Simulation summary

m-HfO₂(1̄11) chlorinated to 9.2 Cl per nm², reaction Hf* + Cl* + iPrOH(g) → Hf(OiPr)* + HCl(g) at a top Hf atom (originally bonded to 4 O and 3 Cl), surface area of 1.31 nm² per cell; HSE06-D3(BJ)//r2SCAN+rVV10 (remark: not checked against measurements; a state may be metastable; includes the strain of a crowded layer; may include a rearrangement of the surface); energy change on ligand uptake -0.26 eV